Calculated properties

transition-state theory on rev-vdW-DF2//r²SCAN+rVV10 run on SiOCH model surface of methylated a-SiO2 (2.8 Si-CH3/nm², 1.4 OH/nm²), reaction CH3O3S* + H2 → MeSO3H + H* at a full inhibitor layer of methanesulfonic acid (bound by MeSO3H + OH* → CH3SO3* + H2O; 0.7 per nm²), 10 Pa gas pressure, 1.45 nm² cell (remark: r2SCAN+rVV10 missed its lab check on layers' densities and losses; one patch of a glass that a learned potential made; the slab may have a lower form) finished: Arrhenius activation energy of the reaction from the adsorbed state (250 °C) = 1.75 eV, log10 of the rate constant of the reaction from the adsorbed state in s⁻¹ (250 °C) = -7.9, log10 of the reverse rate constant in s⁻¹ (250 °C) = 2.9, Arrhenius activation energy of desorption of the gaseous product (250 °C) = 0.35 eV, log10 of the rate constant of desorption of the gaseous product in s⁻¹ (250 °C) = 12.8, log10 of the reaction probability per collision (250 °C) = -19.9
transition-state theory on HSE06-D3(BJ)//r²SCAN+rVV10 run on amorphous Si3N4 with 4.3 NH2 and 4.3 NH per nm², reaction C5H7O2* + H2O → Hacac + OH* at a full inhibitor layer of acetylacetone (enol) (bound by Hacac + NH2* → C5H7O2* + NH3; 3.4 per nm²), 1.16 nm² cell, gas at 10 Pa (remark: r2SCAN+rVV10 missed its lab check on layers' densities and losses; a higher saddle may lie on the way; its edge-sharing tetrahedra may be unusually reactive; one patch of a glass that a learned potential made; the slab has a lower form) finished: Arrhenius activation energy of the reaction from the adsorbed state (250 °C) = 0.91 eV, log10 of the rate constant of the reaction from the adsorbed state in s⁻¹ (250 °C) = 2.0, log10 of the reverse rate constant in s⁻¹ (250 °C) = -2.8, log10 of the reaction probability per collision (250 °C) = -10.8
transition-state theory on rev-vdW-DF2//r²SCAN+rVV10 run on bare Ru(0001) surface, reaction HfCp(NMe2)3 → C11H22HfN3* + H* (by C-H scission; HfCp(NMe2)3 = (cyclopentadienyl)tris(dimethylamido)hafnium) at a full inhibitor layer of (dimethylamino)trimethylsilane (bound by SiMe3(NMe2) → SiC5H14N* + ½ H2; 1.9 per nm²), less one molecule per cell,, 10 Pa gas pressure, 1.57 nm² cell (remark: not checked against measurements; with estimated vibrations) finished: Arrhenius activation energy of the reaction from the adsorbed state (250 °C) = 0.41 eV, log10 of the rate constant of the reaction from the adsorbed state in s⁻¹ (250 °C) = 9.2, log10 of the reverse rate constant in s⁻¹ (250 °C) = 4.8, log10 of the reaction probability per collision (250 °C) = 0.0
transition-state theory on optB88-vdW//r²SCAN+rVV10 run on non-crystalline HfO2 with 6.7 surface OH groups per square nanometer, reaction O-H* + HfCl4 → O-HfCl3* + HCl at a full inhibitor layer of butanethiol (bound by BuSH + OH* → C4H9S* + H2O; 3.3 per nm²), less one molecule per cell,, 10 Pa gas pressure, 1.19 nm² cell (remark: not checked against measurements; an unconfirmed saddle; one patch of a glass that a learned potential made; with estimated vibrations) finished: Arrhenius activation energy of the reaction from the adsorbed state (250 °C) = 0.76 eV, log10 of the rate constant of the reaction from the adsorbed state in s⁻¹ (250 °C) = 5.8, log10 of the reverse rate constant in s⁻¹ (250 °C) = 10.2, log10 of the reaction probability per collision (250 °C) = 0.0